crystal; space group; method; result; expt.
Sr4Ta2O9; P-3c1; r²SCAN; "density 6.21 g/cm³; energy above competing phases 42 meV/atom; cohesive energy 6.46 eV/atom"; -
copper magnesium gallium selenide (CuMg2GaSe4); I-42m; r²SCAN; "density 4.30 g/cm³; energy above competing phases 30 meV/atom; cohesive energy 3.53 eV/atom"; -
scheelite-type GeO4Th; -; r2SCAN+rVV10; "density 8.05 g/cm³; energy above competing phases 1 meV/atom; cohesive energy 6.71 eV/atom"; density = 7.98 g/cm³ (scheelite (α), directly measured density)
Hf4AlC2; P63/mmc; r2SCAN+rVV10; "density 11.09 g/cm³; energy above competing phases 61 meV/atom; cohesive energy 7.36 eV/atom; states at Fermi level 0.32 per eV per atom"; -
quadruple perovskite Cr4Cu3LaO12; -; r2SCAN+U; "density 6.18 g/cm³; energy above competing phases 19 meV/atom"; -
titanium nitride (Ti2N); Fd-3m; r²SCAN; "density 4.92 g/cm³; energy above competing phases 90 meV/atom; cohesive energy 6.08 eV/atom; states at Fermi level 0.76 per eV per atom"; Ti2N (P42/mnm): density = 4.91 g/cm³ (X-ray density)
zinc blende AlN; -; r2SCAN+rVV10; "density 3.27 g/cm³; energy above competing phases 25 meV/atom; cohesive energy 5.92 eV/atom"; "AlN (2H, P63mc): density = 3.26 g/cm³; AlN (hexagonal, P63mc): cohesive energy = 5.8 eV per atom (atomization energy from thermochemical data at 298 K)"
intermetallic CoPt3; Pm-3m; r²SCAN; "density 18.44 g/cm³; energy above competing phases -4 meV/atom; cohesive energy 5.58 eV/atom; states at Fermi level 0.79 per eV per atom"; -
intermetallic Ag4Ga; I4/m; r²SCAN; "density 9.78 g/cm³; energy above competing phases 22 meV/atom; cohesive energy 2.86 eV/atom; states at Fermi level 0.27 per eV per atom"; -
Lu4Se3Si; I4/mmm; r²SCAN; "density 8.87 g/cm³; energy above competing phases -36 meV/atom; cohesive energy 5.34 eV/atom; states at Fermi level 0.30 per eV per atom"; -
O7Pr2Sn2 pyrochlore; -; r²SCAN; "density 6.90 g/cm³; energy above competing phases -126 meV/atom"; -
lutetium titanium oxide (Lu2TiO5); Cmcm; r²SCAN; "density 7.15 g/cm³; energy above competing phases 64 meV/atom; cohesive energy 7.08 eV/atom"; -